1. Ca2IrZn in Amm2: r²SCAN (remark: metallic, and in good metals electrons carry most of the heat) bulk over shear modulus 1.93, longitudinal sound speed 3.80 km/s, transverse sound speed 2.11 km/s, mean sound speed 2.35 km/s, Debye temperature 243 K, minimum lattice thermal conductivity 0.54 W/(m K)
2. Fe2LaSr2O7 in I4/mmm, no. 139: r2SCAN+U elastic constant (C11) 254 GPa, elastic constant (C12) 90.3 GPa, elastic constant (C13) 104 GPa, elastic constant (C33) 254 GPa, elastic constant (C44) 81.7 GPa, elastic constant (C66) 90.8 GPa
3. ZnIr2Ru in P4/mmm, no. 123: r²SCAN mean Bader charge (Ru) 0.35 e, mean Bader charge (Ir) -0.43 e, mean Bader charge (Zn) 0.52 e
4. InPt2Ge2 in C2/m, no. 12: r²SCAN elastic constant (C46) -9.9 GPa
5. LiCr2AsO6 in R3: r2SCAN+U hole mass (in the ab plane) 10 m_e, hole mass (along c) 5.6 m_e
6. L12 TiAl3 in Pm-3m: r²SCAN permittivity at 633 nm (ε1) 5.6, permittivity at 633 nm (ε2) 15
7. V2UO8 in Pnma, no. 62: r²SCAN electron mass (along b) 11 m_e, electron mass (along a) 12 m_e, electron mass (along c) 16 m_e
8. ErPt4In in F-43m: r²SCAN absorption of a small sphere in water (400 to 700 nm) 12 μm²/μm³, absorption of a small sphere in water (700 to 1350 nm) 4.7 μm²/μm³
9. InAgBa4I2 in P2/m, no. 10: r2SCAN+rVV10 nearest neighbours (Ba–Ag) 3.40 Å, nearest neighbours (Ba–In) 3.42 Å, nearest neighbours (Ba–I) 3.63 Å
10. PtK3P2 in C2/c, no. 15: r2SCAN+rVV10 reflectance (450 nm) 25 %, reflectance (550 nm) 26 %, reflectance (633 nm) 26 %, reflectance (650 nm) 26 %
11. GaTa4GeC2 in P-6m2, no. 187: r²SCAN electrons per atom (filled shells, Ge 4s) 1.3, band centre from the Fermi level (filled shells, Ge 4s) -9.39 eV, electrons per atom (filled shells, Ge 4p) 2.9, band centre from the Fermi level (filled shells, Ge 4p) -3.69 eV, electrons per atom (filled shells, C 2p) 3.3, band centre from the Fermi level (filled shells, C 2p) -5.26 eV
12. Ga6PdLa in P4/mmm, no. 123: r²SCAN states at the Fermi level per eV per atom of its element (La 5d) 0.40, states at the Fermi level per eV per atom of its element (La 4f) 0.14, states at the Fermi level per eV per atom of its element (Pd 4d) 0.11, states at the Fermi level per eV per atom of its element (Ga 4s) 0.063, states at the Fermi level per eV per atom of its element (Ga 4p) 0.21
13. Pt2La2Si in Immm, no. 71: r²SCAN wavelength (dip in reflectance) 390 nm, reflectance (dip in reflectance) 40 %
14. Rh3Y5 in P4/ncc, no. 130: r²SCAN states at the Fermi level 0.67 per eV per atom
15. GdO2H2I in P21/m, no. 11: r2SCAN+rVV10 effective density of valence states at 300 K 4.1e+19 per cm³, distance to the next valence band of its spin 0.04 eV
16. Gd2CN3Br in Cmmm, no. 65: r²SCAN electron mass (along b) 0.79 m_e, electron mass (along c) 0.84 m_e, electron mass (along a) 1.2 m_e
17. C32H24N2O14Rh2 in P-1: r2SCAN+rVV10 nearest neighbours (H–C) 1.08 Å, nearest neighbours (O–O) 1.21 Å, nearest neighbours (C–O) 1.27 Å, nearest neighbours (N–C) 1.34 Å, nearest neighbours (C–C) 1.38 Å, nearest neighbours (Rh–O) 2.02 Å
18. Pa8Ce in I4/mmm, no. 139: r²SCAN electrons per atom (filled shells, Ce 5d) 2.4, band centre from the Fermi level (filled shells, Ce 5d) -1.95 eV, electrons per atom (filled shells, Ce 4f) 1.1, band centre from the Fermi level (filled shells, Ce 4f) -0.81 eV, electrons per atom (filled shells, Pa 6d) 2.8, band centre from the Fermi level (filled shells, Pa 6d) -2.10 eV
19. RhNbTe2 in P21/c, no. 14: r2SCAN+rVV10 plasma frequency 0.83 eV, rms Fermi velocity 1.50 ×10⁵ m/s, resistivity times mean free path 121 ×10⁻¹⁶ Ω m², lowest plasma frequency 0.75 eV, highest plasma frequency 0.94 eV, resistivity times mean free path along best axis 100 ×10⁻¹⁶ Ω m²
20. Sr3Ba2As4 in P21/c, no. 14: r2SCAN+rVV10 electron density of states mass 2.8 m_e, effective density of conduction states at 300 K 1.2e+20 per cm³, distance to the next conduction band 0.00 eV, hole mass 1.8 m_e, hole density of states mass 3.0 m_e, effective density of valence states at 300 K 1.3e+20 per cm³
21. HfBr4 in P2/c, no. 13: HSE06 calculated band gap 4.2 eV
22. Ti2PuBaO6 in P4/mmm, no. 123: r2SCAN+U interband ε2 (3 eV) 0.60, interband ε2 (5 eV) 5.2
23. Ag2GaAl6 in Immm: r²SCAN elastic constant (C44) 30.0 GPa, elastic constant (C55) 24.8 GPa, elastic constant (C66) 7.9 GPa
24. MgCoTeO6 in P-31c: r2SCAN+U quadrupole coupling size (Co) 138 MHz, highest NQR line (Co) 29.6 MHz, field gradient Vzz (Te) 5.27 ×10²¹ V/m², field gradient's asymmetry (Te) 0.00, field gradient Vzz (O) -12.4 ×10²¹ V/m², field gradient's asymmetry (O) 0.49
25. C13H10Br2N2O in C2/c, no. 15: r2SCAN+rVV10 nearest neighbours (H–N) 1.02 Å, nearest neighbours (C–H) 1.08 Å, nearest neighbours (C–O) 1.24 Å, nearest neighbours (C–C) 1.39 Å, nearest neighbours (C–Br) 1.90 Å
26. Ga4RhNi3La2 in P-4m2, no. 115: r²SCAN reflectance (450 nm) 52 %, reflectance (550 nm) 58 %, reflectance (633 nm) 59 %, reflectance (650 nm) 58 %
27. VMn2Fe5 in I4/mmm: r²SCAN states at the Fermi level 0.71 per eV per atom
28. C8H8INO4S in P-1, no. 2: r2SCAN+rVV10 shifted to the HSE06 gap refractive index at 589 nm (at 39° from c) 1.60, refractive index at 589 nm (at 50° from b) 1.86, refractive index at 589 nm (at 44° from b) 2.02
29. Sn2Rh2Ba2N in C2/m, no. 12: r²SCAN electrons per atom (filled shells, Ba 5p) 6.0, band centre from the Fermi level (filled shells, Ba 5p) -13.70 eV, electrons per atom (filled shells, Rh 4d) 8.2, band centre from the Fermi level (filled shells, Rh 4d) -2.75 eV, electrons per atom (filled shells, Sn 5s) 1.6, band centre from the Fermi level (filled shells, Sn 5s) -7.45 eV
30. In5Sb in P-62m: r²SCAN resistivity times mean free path along worst axis 9.25 ×10⁻¹⁶ Ω m²
31. Ni2CoGe in P4/mmm: r²SCAN permittivity at 633 nm (ε1) -10, permittivity at 633 nm (ε2) 32
32. CaCsBr3 in I4/mcm, no. 140: r2SCAN+rVV10 energy above hull 0.0 meV/atom, cohesive energy 3.74 eV/atom, density 3.81 g/cm³; vs measured: CaCsBr3 (Pm-3m): density 3.72 g/cm³ (Eu2+-doped)